Computed values

At the DFT-r2SCAN level, Ca<sub>2</sub>C (Pnma, no. 62) shows a volume of 19 Å³ per atom.
At the DFT-PBEsol level, Sc<sub>4</sub>PbCBi (I4mm, no. 107) shows a volume of 21 Å³ per atom.
At the r2SCAN+rVV10 level, Li<sub>2</sub>MnZr<sub>2</sub>I<sub>12</sub> (P312, no. 149) shows a volume of 34 Å³ per atom.
According to DFT-r2SCAN, CsPbF<sub>3</sub> (R3c, no. 161) has an energy of formation of -2.7 eV per atom.
At the Boltzmann equation in r2SCAN+rVV10 level, cubic K<sub>2</sub>Sn<sub>2</sub>O<sub>3</sub> (temperature: 300) shows a mean lattice thermal conductivity at 300 K by the Boltzmann equation in r2SCAN of 1.56 W/(m K), a lattice thermal conductivity in its worst direction at 300 K by the Boltzmann equation in r2SCAN of 1.56 W/(m K) and a ratio of the best direction's lattice thermal conductivity to the worst's at 300 K by the Boltzmann equation in r2SCAN of 1.00.
At the a calculation of effective masses (r2SCAN on HSE06+D3's structure, without spin-orbit coupling) level, GaSeCl (Pnnm) shows a mean hole mass of 2.07 mₑ, a density-of-states mass of the electrons of 0.34 mₑ, an electron mass in the lightest direction of 0.20 mₑ, an electron mass in the heaviest direction of 0.55 mₑ, an electrons' distance to the next band at their edge of 0.57 eV and a density-of-states mass of the holes of 3.79 mₑ.
At the DFT-r2SCAN level, LiBaTeF (P4/nmm, no. 129) shows an electronic permittivity of 4.35.
At the isotropic Eliashberg theory in PBEsol level, LuMgIn<sub>2</sub> (Cmcm, no. 63) shows a superconducting temperature by isotropic Eliashberg theory of 0.0 K.